[r2SCAN ΔSCF] baddeleyite-type HfO2, Sc(Hf)-H(i) complex, charge 0, atom: Hf with 7 O at 2.04 to 2.24 Å, 2.7 Å from the defect (remark: such values missed their lab check, which had only other elements; the frozen core may make Hf's shifts 10 to 20% too large): Hf 4f core-level binding energy shift from the defect-free crystal = 0.24 eV, initial-state term of ΔEB(Hf 4f) (defective minus perfect crystal) = 0.23 eV, final-state contribution to the Hf 4f core-level shift relative to the perfect crystal = 0.01 eV
[r2SCAN] amorphous Ga2O3, O atom (bonded to 3 Ga; 3.42 Å from the defect) at interstitial H (charge +1; as a hydroxyl; nearest metals Ga at 2.5 Å, Ga at 2.5 Å, Ga at 2.6 Å, Ga at 2.8 Å and Ga at 2.8 Å) (remark: such values missed their lab check; a learned potential made the glass; the sign means little, as η is near 1): ¹⁷O NMR quadrupolar coupling parameter C_Q = -4.80 MHz, EFG tensor asymmetry = 0.96
[rev-vdW-DF2 on r2SCAN+rVV10 geometries] normal-density SiO2 continuous random network generated by bond switching, reaction Si-O + H2 → Si-H + H-O of one molecule with one Si-O bond, bond with the minimum transition-state energy among those sampled (remark: barely checked against measurements; the glass is a bond-switching model; probably about 0.2 eV too low, to judge by coupled cluster on molecules; the attacked bond doesn't fully break): ETS − E(lowest state of the molecule beside the bond) = 1.93 eV
[DD-r2SCAN] GaP, Sn(P) center, charge-state-specific ground-state geometry (remark: the spin is unsure; not checked against measurements): defect relaxation volume in charge state +1 at EF = E_VBM = 16.4 Å3, relaxation volume ΔV_rel of the +1 charge state, Fermi energy at the conduction band edge = 13.5 Å3, change in formation energy per unit tensile biaxial strain in the (001) plane for charge state +1 with the Fermi level at the valence band maximum = -106 meV/%, rate of change of the formation energy with uniaxial-stress tensile strain along [110], q = +1, Fermi energy at the valence band edge, lowest value over orientations = -76 meV/%, max. dE_f/dε over orientations (uniaxial stress ∥ [110], tensile ε > 0, q = +1, EF = E_VBM) = -28 meV/%
[r2SCAN] amorphous Ga-Zn mixed oxide with a molar Ga-to-Zn ratio of 2:1, O atom (bonded to 3 Ga; 2.78 Å from the defect) at interstitial H (charge -1; as H on metal; nearest metals Ga at 1.6 Å, Ga at 2.7 Å, Zn at 2.8 Å, Zn at 3.0 Å and Ga at 3.0 Å) (remark: not checked against measurements; a learned potential made the glass; usually not the lowest form at this charge; includes a lasting rearrangement of the glass; without the cell's charged background, about 0.2 eV higher per unit of positive charge; with the core hole its sign may differ): initial-state oxygen 1s core-electron binding energy minus its mean value in the film without defects = -0.17 eV, initial-state O 1s core-level shift (CLS) from the same atom's binding energy in the pristine structure = -0.18 eV
[LDA + Landauer transport] Mn in fcc Ir (at the Σ3 (111)[1-10] coherent twin STGB), substitutional at Ir site, 5.21 solute atoms/nm² (remark: the same calculation in r2SCAN missed its lab check on pure metals' clean boundaries; what a magnetic solute adds depends strongly on the functional; may not be converged): excess specific resistance relative to the clean boundary = 0.179 fΩ m², areal resistance = 0.275 fΩ m², average electron reflection coefficient = 34.6 %, areal Landauer conductance = 1.258 ×10¹⁵ S/m²
[PBEsol] Sr5Ti4O13 Ruddlesden–Popper phase, 2 Al_Ti + 1 V_O per 2 f.u., lowest-energy ordering found, relaxed to zero stress, SG C2, in-plane axes of the ideal Ruddlesden-Popper cell labeled a ≤ b (remark: not checked against measurements; the cell is polar, so this may be a frozen ferroelectric's response; includes local shifts around the defects): ionic polarisation using formal charges = 3.3 μC/cm²
[LAK on r2SCAN geometries] amorphous Ga-Zn oxide (Ga:Zn = 1:1), Ga atom (bonded to 4 O; 3.31 Å from the defect) at an O vacancy holding one H (charge -1; as H on metal; the missing O was bonded to 2 Ga and 1 Zn; nearest metals Ga at 1.2 Å, Ga at 1.7 Å, Zn at 2.7 Å, Ga at 3.5 Å and Zn at 3.6 Å) (remark: such values missed their lab check; a learned potential made the glass; metals trap two of the electrons; the sign means little, as η is near 1): ⁷¹Ga NMR quadrupolar coupling parameter C_Q = -14.0 MHz
[HSE06-D3(BJ)//r2SCAN+rVV10 with a CCSD(T) cluster correction] Si(100)-(2×1), with one H on each dimer atom, etch step Cl2(g) → Cl (held as an anion, near the surface but with no covalent bond to it) + Cl (on its neighbour Si), with the surface's Si-Si parted (the first reaction of Cl2 near the Si-Si back bond of (*Si)2(*SiH)SiCl), 1.18 nm² cell (remark: not checked against measurements; a structure isn't fully relaxed): initial-state adsorption energy E_ads (negative values indicate binding) = -0.29 eV, reaction energy ΔEr from the isolated reactants to the product = 0.89 eV
[r2SCAN] calcium interstitial in amorphous Zn2SiO4, in the 0 charge state, mean over the most stable site of each cell (remark: not checked against measurements; a learned potential made the glass; charge or spin leaves the guest in some cells; the glass settled further in some cells): E_sol vs. bulk Ca = -3.05 eV, solution energy relative to a free Ca atom = -5.16 eV
[r2SCAN+rVV10 on r2SCAN geometries] clean Cu(111) surface after addition of 6.1 Br/nm², recoil ejection of CuBr from the surface, kick along the outward normal to the group CuBr as a whole with ligands that it shared with its neighbours, which has 9 Cu-Cu and 2 Br-Cu bonds to the surface and whose Cu lies 2.03 Å below the highest atom, 0.66 nm² cell at 0 K (remark: the same calculation in r2SCAN missed its lab check on differences between elements' cohesive energies): E_removal (neutral CuBr to infinite separation, unrelaxed) = 5.24 eV
[BEEF-vdW + harmonic transition-state theory on rescaled rev-vdW-DF2 geometries and vibrations] inward diffusion of F at the Ni/Si-terminated NiSi(010) surface, axes b < a < c, the most weakly bound atom of an adsorbed layer of 5.2 F atoms/nm² (3 per cell), with the others left on the surface, from its most stable site on the surface to that up to 2.15 Å deep (remark: not checked against measurements; rough, as the saddle is mainly a motion of other atoms; the saddle leads to a state with a displaced host atom): log₁₀(k/s⁻¹) at 200 °C = -29.2, log₁₀(k/s⁻¹) at 300 °C = -21.9, log₁₀(k/s⁻¹) at 400 °C = -16.8
[HSE06 ΔSCF on r2SCAN+rVV10 geometries] amorphous Si3N4 with areal densities of 4.3 × 10¹⁴ NH2/cm² and 4.3 × 10¹⁴ NH/cm², C atom (bonded to 3 H and N; C-N 1.46 Å) of intact adsorbed Zr(NMe2)4, 0.86 nm⁻² coverage (remark: not checked against measurements; one small patch, and a learned potential made the glass; the surface is metastable, as it has a lower form; partly dissociated, with a bond stretched by over 18%; a bond of the surface opens): ΔBE C 1s vs. isolated Zr(NMe2)4 molecule (C bonded to 3 H and N, 8-atom average) = -1.79 eV
[ωB97M-V/SMD//B3LYP-D4] aqueous cleavage of the Sn-O bond of Sn(OH)3-OIn(OH)2(H2O) (a cluster model of an oxide of In, Ga, Zn or Sn, such as IGZO or ITO) by water, pure-water hydrolysis, 3 explicit water molecules added (remark: this method missed its lab check; the metal has fewer neighbors than in many solids, so may react far more easily than its film; the metal may hold too few waters; ωB97M-V's barriers on metals are below measured ones; forms with a further bridge, which can be much lower, were left out): maximum Gibbs energy rise from the reactants or any minimum to a later transition state at 25 °C = 43.1 kJ mol⁻¹, log10(k_Eyring/s⁻¹) per bond at 25 °C in pure water = 5.2
[rev-vdW-DF2] adsorbate-free Ru(0001) surface, ordered monolayer of the alcohol C10H5F17O (R-OH → RO* + ½ H2, R = 1H,1H,2H,2H-perfluorodecyl), 2.27 molecules/nm², 1 per cell (remark: this kind of calculation missed its lab check): coating thickness t (highest atom of the surface before coating to highest atom of the monolayer, H ignored) = 10.6 Å
[optB86b-vdW] parallel bilayer of H-WTe2 on ZrS2 sliding from AbC AbA to AbC BcB stacking, atomic planes listed from the bottom, A/B/C for anions, layers strained to share one in-plane unit cell (remark: not checked against measurements; rough, as the gap is nearly or fully closed): change in the electrostatic potential jump, upper minus lower vacuum = -66.8 mV, 2D ferroelectric polarization (half the magnitude of the out-of-plane dipole change per area on switching) = 0.296 pC/m
[HSE06 on r2SCAN geometries] amorphous Ga-Zn mixed oxide with a molar Ga-to-Zn ratio of 1:5, O atom (bonded to 4 Zn; 3.70 Å from the defect) at an O vacancy holding one H (charge +1; as H on metal; the missing O was bonded to 1 Ga and 2 Zn; nearest metals Zn at 1.7 Å, Zn at 1.8 Å, Ga at 2.9 Å, Zn at 3.0 Å and Zn at 3.5 Å) (remark: such values missed their lab check; a learned potential made the glass): ¹⁷O NMR quadrupolar coupling parameter C_Q = 2.69 MHz
[r2SCAN+rVV10] wurtzite-type Al0.67Sc0.33N(0001) capacitor with Si-terminated CoSi2(111) electrodes at zero bias, 8 cation planes thick, ordered alloy with zigzag chains of the rarer cation, fluorite-type CoSi2 strained to fit the film, abrupt single-domain model, polarized from bottom to top, with one N vacancy in the outermost layer at the top interface, one per 83 Å², neutral cell, planes counted from the interface that the polarization points away from (remark: not checked against measurements; an electrode reconstructed): average Bader charge of the cations in cation plane 7 = 2.22 e, average Bader charge of the cations in cation plane 8 = 2.03 e
[r2SCAN+rVV10//rev-vdW-DF2] reaction 2 MoOCl4(g) + Si2H6(g) → MoSi2(s) + MoO2Cl2(g) + 3 Cl2(g) + 3 H2(g) (remark: this method missed its lab check, putting depositions too far uphill): E_elec(products) − E_elec(reactants) = 4.86 eV, thermodynamic driving force as ΔG of reaction at 200 °C, each gas at 1 bar = 2.54 eV, thermodynamic driving force as ΔG of reaction at 300 °C, each gas at 1 bar = 2.10 eV, thermodynamic driving force as ΔG of reaction at 400 °C, each gas at 1 bar = 1.66 eV
[PBE0-D3(BJ)//ωB97X-D3(BJ)] the reactant complex of the gas-phase oxidative addition RhCl3 + SiHCl3 → RhH(SiCl3)Cl3, singlet (remark: not checked against measurements; a ground state's spin is unsure): enthalpy relative to the separated reactants at 298 K = -55.8 kJ mol⁻¹
[r2SCAN] bixbyite In2O3, Hf(In)-F(i) complex, 0 charge state, on the indium site with 6 oxygen neighbors between 2.13 and 2.23 Å: mean Bader charge on 2 O atoms at 3.2 Å from the defect centre = -1.29 e, mean Bader charge on 2 O atoms at 3.4 Å from the defect centre = -1.27 e, mean Bader charge on 2 O atoms at 3.6 Å from the defect centre = -1.28 e, Q_In (Bader, single atom at r = 3.9 Å from the defect centre) = 1.95 e, Q_In (Bader, single atom at r = 4.2 Å from the defect centre) = 1.93 e, Q_In (Bader, single atom at r = 5.3 Å from the defect centre) = 1.94 e
[ωB97M-V//ωB97X-D3(BJ)] gaseous Hf(vinyl)(NMe2)3, name: tris(dimethylamido)(vinyl)hafnium: N 2p character of the vertically ionized orbital = 67 %, H 1s character of the vertically ionized orbital = 17 %, Hf 5d character of the vertically ionized orbital = 7 %, C 2p character of the vertically ionized orbital = 6 %, rms radius of the orbital vacated by ionization without geometry relaxation = 1.7 Å
[rev-vdW-DF2] bilayer of H-MoSeTe (Se-Mo-Te from the bottom) midway between AbA BaB and AbA CbC stacking, sites labeled bottom to top, uppercase for anions and lowercase for cations (remark: not checked against measurements): electrostatic potential step Δφ across the slab (vacuum above minus below) = 1269.4 mV
[ωB97M-V/SMD//B3LYP-D4] TS2 of Si-N scission by HF(aq) (silicon nitride modeled as the cluster SiF3-N(SiH3)2), 2 further explicit waters, etchant at 1 mol/L, associative path; at this point: 2 H transfers: Si–N(leaving group) Wiberg bond index = 0.61, IAO charge on the central Si atom = 2.02 e, IAO atomic charge on the departing N atom = -1.23 e
[HISS] interstitial O near the interface of amorphous ZrO2 on amorphous SiO2, 0.8 Å into the amorphous ZrO2 from interface 1, bonded to 2 O at charge +2, bonded to 3 Zr at charge -2, Fermi level at the VBM of amorphous ZrO2, against O2 molecules (remark: one site in one model; the defect moves or rebonds away from this site; not checked against measurements): E_form(q = 0) = 1.06 eV
[ωB97M-V with measured sublimation enthalpies and rev-vdW-DF2's formation energy of the solid] the reaction TaH3Cp2(g) + Si2Cl6(g) + 19/6 H2(g) → TaSi2(s) + 10/3 CH3CCH(g) + 6 HCl(g) (remark: this method missed its lab check): enthalpy of reaction at 298 K = 7.77 eV
[ωB97M-V/SMD//B3LYP-D4 with 12 explicit outer waters] aqueous-phase [Pb(HSO4)(H2O)6]+, pentagonal bipyramidal, singlet, ligand bound by 1 sulfuryl O, protonated at sulfuryl O; ligand, in any protonation state: sulfate: Σq_IAO(outer H2O) = 0.32 e
[r2SCAN] amorphous Ga-Zn oxide (Ga:Zn = 1:2), Ga atom (bonded to 4 O at 1.83 to 1.88 Å) (the lower in coupling of 2 such), defect-free, quenched sample 6 (remark: such values missed their lab check; a learned potential made the glass): ⁷¹Ga NMR quadrupolar coupling parameter C_Q = -12.5 MHz, EFG tensor asymmetry = 0.42
[r2SCAN+rVV10] Al0.67Sc0.33N in the zinc blende structure with P on 2.08% of anion sites, zero stress, one Al32Sc16PN47 special quasirandom structure (SQS): average effective coordination number of Al = 3.9, average bond length of Al = 1.912 Å, average effective coordination number of Sc = 4.0, average bond length of Sc = 2.079 Å, average effective coordination number of N = 3.8, average bond length of N = 1.951 Å
[HISS] interstitial H near the interface of SiO2 on 4H-SiC(1-100), 1.8 Å into the 4H-SiC from interface 2, bonded to 1 Si at charge +1, bonded to 1 Si at charge -1 (remark: one site in one model; includes a wider rearrangement of the stack; involves a charge that breaks a bond of the interface's own; the defect moves or rebonds away from this site; the same calculation in HSE06 missed its lab check): defect level (+1/0) above EV of 4H-SiC = 1.12 eV, defect level (0/-1) above EV of 4H-SiC = 2.50 eV
[HSE06] threefold-coordinated Ge with two Si and one Ge neighbours and an unpaired dangling bond, near SiO2 on relaxed Si0.75Ge0.25(001), 0.9 Å into the Si0.75Ge0.25 from interface 1, total charge 0, reaction: Ge• + HF → Ge-F + H (remark: one path at one site in one model; the released atom ends up bonded, not free; the products have a lower arrangement; not checked against measurements): reverse barrier = 0.84 eV, reaction energy, ΔE = 0.55 eV
[optB88-vdW//rev-vdW-DF2] reaction Mo(PhMe)2* + O* → Mo(cyclo[C(CH2)CHCHCHCHCH])(PhMe)* + OH* on Mo(110) precovered with 9.1 O per nm², lateral cell area: 1.75 nm² (remark: the same calculation in rev-vdW-DF2 missed its lab check on clean surfaces' barriers; the barrier may be too high, as the path starts above the reactants' lowest state; it binds differently on the clean surface; the clean surface's cell may differ in width): transition-state energy relative to that on the clean surface, both referenced to the gas phase = 1.35 eV